Simulation summary

La4Pd12P in I4mm was studied in r2SCAN meta-GGA, where its plasma frequency equals 3.01 eV, its root-mean-square Fermi velocity equals 5.41 ×10⁵ m/s, its ρ·λ equals 30.4 ×10⁻¹⁶ Ω m², its smallest intraband plasma frequency equals 2.99 eV, its ω_p,max equals 3.02 eV and its ρ_0λ along the best axis equals 30.1 ×10⁻¹⁶ Ω m².

Y5Ru4Ag in P4/mmm was studied in r2SCAN meta-GGA, where its cell volume per atom equals 20.4 A^3/atom.